{"compound": "LaLuSc2O6", "space_group": "P-3m1", "system": "+1% biaxial strain in the (0001) plane", "method": "PBE", "volume per atom [Å^3/atom]": 14.5}
{"compound": "MgZnO2", "space_group": "P-4m2", "system": "-1% biaxial strain in the (001) plane", "method": "PBE", "remark": "without LO-TO splitting", "highest optical phonon frequency at Γ [cm^-1]": 522}
{"compound": "tetragonal RbKO", "space_group": "P4/nmm", "method": "PBEsol+D3(BJ)", "remark": "doubtful: it includes the strain energy of another functional's geometry", "formation energy [eV/atom]": -1.06}
{"compound": "monoclinic Zr3Si3N8", "space_group": "C2", "method": "PW91", "calculated bandgap energy [eV]": 1.57}
{"compound": "hexagonal ordered MoS0.5Se1.5", "space_group": "P-6m2", "system": "-1.5% biaxial strain in the (0001) plane, other dimensions held", "method": "GFN1-xTB (tight binding)", "remark": "doubtful: it relaxed to a cell whose proportions differ from the given one's by over 8%", "effective mass of electrons [m0]": 1.39}
{"compound": "AlIn", "space_group": "P4/mmm", "method": "PBE", "electronic density of states near the Fermi level (within about 0.2 eV) [states/eV per atom]": 0.428, "mean magnitude of the group velocity on the Fermi surface [10⁵ m/s]": 14.56}
{"compound": "trigonal ZrMoN2", "space_group": "P-3m1", "system": "+1.5% biaxial strain in the (11-20) plane", "method": "PBEsol", "calculated bandgap energy [eV]": 0.00}
{"compound": "orthorhombic ThVB4", "space_group": "Cmmm", "method": "PBEsol", "electronic density of states near the Fermi level (within about 0.4 eV) [states/eV per atom]": 0.268, "Voigt–Reuss–Hill shear modulus [GPa]": 193.3, "Hill Young's modulus EH [GPa]": 450.9, "Poisson's ratio from the Hill-averaged bulk and shear moduli": 0.166, "polycrystalline longitudinal sound velocity [km s⁻¹]": 7.565, "polycrystalline shear wave velocity [km s⁻¹]": 4.787}
{"compound": "In5P3As2", "space_group": "R3m", "system": "at 3 GPa", "method": "PBEsol", "volume per atom [Å^3/atom]": 25.3}
{"compound": "cubic ZrN", "system": "+1.5% uniaxial strain along [001]", "method": "LDA", "electronic density of states near the Fermi level (within about 0.2 eV) [states/eV per atom]": 0.332, "mean magnitude of the group velocity on the Fermi surface [10⁵ m/s]": 10.15}
{"compound": "rhombohedral GaVGe2", "space_group": "R3m", "system": "at 3 GPa", "method": "PBE+D3(BJ)", "volume per atom [Å^3/atom]": 15.8}
{"compound": "Cs2AuInBr6", "space_group": "Fm-3m", "system": "at 2 GPa", "method": "PET-OMat-S (machine-learned potential)", "volume per atom [Å^3/atom]": 32.7}